DFT results

double perovskite FeCrLa2O6 (space group R-3, No. 148) by WC (remark: not the ground state; doubtful: it includes the strain energy of another functional's geometry) => formation energy -2.64 eV/atom
hafnium cobalt silicide HfCo2Si (space group P4/mmm, No. 123), -0.5% uniaxial strain along [110] by PBEsol => volume 12.4 Å³/atom
HfSSe (space group P-3m1), at 4 GPa by B3PW91 (remark: doubtful: the step to a band edge, which was taken from another method's bands, may not hold here) => theoretical smallest direct gap 1.990 eV
PbSi5C5Sn (space group P3m1, No. 156), +1.6% biaxial strain in the (0001) plane by LDA => density of states within about 0.4 eV of the Fermi level 0.142 states/eV per atom